Computed values

| Crystal | Case | Method | Remark | Result |
|---|---|---|---|---|
| wurtzite Al0.67Sc0.33N with Mg on 4.17% of the cation sites and O on 4.17% of the anion sites | fully relaxed, one Al30Sc16Mg2N46O2 SQS, lowest unconstrained polarization switching pathway found for 48 f.u. | r2SCAN+rVV10 | not checked against measurements | activation barrier for ferroelectric switching 60.6 meV per formula unit |
| noncentrosymmetric orthorhombic Pca2₁ polymorph of HfO2 | (111) film under -1% biaxial strain, lowest of the unconstrained polarization-reversal paths found, 32 f.u. reversed | r2SCAN+rVV10 | not checked against measurements | activation barrier for ferroelectric switching 42.0 meV per formula unit |
| ZrO2:(Ga,Ta) in the polar Pca2₁ phase, on 3.12% and 3.12% of cation sites respectively | σ = 0, Zr30GaTaO64 SQS (one configuration), homogeneous P reversal through Pbcm, O anions traversing the metal planes | LDA | not checked against measurements | activation barrier for ferroelectric switching 127.1 meV per formula unit; energy of the polarization-reversed state with respect to the starting state, for a fixed dopant arrangement -0.9 meV per formula unit; c-axis spontaneous polarization, half the polarization change on switching 68.6 μC/cm² |
| polar orthorhombic (Pca21) ZrO2 with Si on 3.12% of the cation sites | 0 GPa, one Zr31SiO64 quasirandom supercell, spatially uniform +P to −P switching, tetragonal pathway | HSE06 on r2SCAN+rVV10 geometries | not checked against measurements; the path passes a structure below both polar states | activation barrier for ferroelectric switching 6.0 meV per formula unit |